DFT results

Crystal & Symmetry & Method & Near-Fermi-level density of states (DOS, window half-width ≈ 0.4 eV) [states/eV per atom] \\
\hline
tetragonal AgPd$_2$Hf & P4/mmm & DFT-HSE06 & 0.275 \\